DFT results

Q: What does AM05 give for a neutral carbon vacancy (V_C) in Si4C3Ge (P-43m, No. 215) (64-atom cell) (remark: doubtful)?
A: The density of states within about 0.4 eV of the Fermi level is 0.101 states/eV per atom.

Q: What does HSE06 hybrid DFT give for the (11-20) surface of Mg4S2SeTe (P3m1) (10.5 Å film)?
A: The calculated band gap is 3.2 eV.

Q: What does DFT (PBE) give for chlorine on the oxygen site (Cl_O) (site 5 of 6) in ZnCdMgO3 (P3m1, No. 156) (1 in 18) (remark: doubtful: it includes the strain energy of another functional's geometry)?
A: The substitution energy is 1.7 eV.

Task: estimate the DFT (PBEsol) result for the (001) face of CoWB (Pnma, No. 62) (6.6 Å film).
Answer: mean distance to the nearest neighbour 2.123 Å, distance between the film's outermost nuclei 5.235 Å and shortest distance between two atoms 2.003 Å

Q: What does PBE+D3(BJ) give for SrBa3H6N2Se12 (P-6, No. 174)?
A: The calculated band gap is 0.2 eV.

Task: estimate the DFT (PBEsol) result for C substituting for N in rock-salt TiN (Fm-3m) (1 in 16).
Answer: substitution energy 1.8 eV

Q: What does PW91 give for ZnPbS2 (Cm, No. 8)?
A: The formation energy is -0.5 eV/atom.

Task: estimate the r2SCAN+rVV10 result for the (100) face of Ti2CSi (Pmn21, No. 31) (7.5 Å film) (remark: doubtful: it includes the strain energy of another functional's geometry).
Answer: surface energy 2.3 J/m2

Q: What does DFT-LDA give for a neutral H vacancy in Cu4NH (P-42m) (under +1.2% of biaxial strain in the (001) plane, 24-atom cell, from the pure elements) (remark: doubtful: it includes the strain energy of another functional's geometry)?
A: The formation energy is 0.4 eV.

Q: What does DFT (PBE) give for a neutral silicon-on-tin antisite (Si_Sn) (site 3 of 3) in ordered Sn0.25Si0.75 (R3, No. 146) (24-atom cell, Si-rich)?
A: The formation energy is 0.5 eV.

Task: estimate the PET-OMat-S+D3(BJ) (machine-learned potential) result for Mo3S4SeTe (Cm, No. 8).
Answer: volume 19 Å³/atom

Q: What does DFT (PBEsol) give for a neutral sulfur vacancy (V_S) (site 1 of 2) in ordered GeS0.4Te0.6 (Cm, No. 8) (30-atom cell)?
A: The mean outward shift of the defect site's first shell of neighbours is -0.107 Å and the largest shift of a host atom is 0.349 Å.